Calculated properties

substitutionally Ni-doped Σ5 (210)[001] symmetric tilt GB in fcc Cu, GB coverage: 1 Ni/(0.14 nm²), loading: tension along the GB normal, T: 0 K, lateral lattice: fixed, bicrystal: 30 sites, min. width: 3.6 Å, GB spacing: 12 Å, strain reference: clean bicrystal length by r2SCAN (remark: the boundary hardly binds this guest, so it's unlikely to reach this coverage) → length of the most elongated Cu–Cu bond at the maximum stress 3.26 Å, radius of the largest void, to the nearest nucleus, at the highest stress 2.3 Å, maximum lateral displacement between neighbouring atoms at peak stress 0.1 Å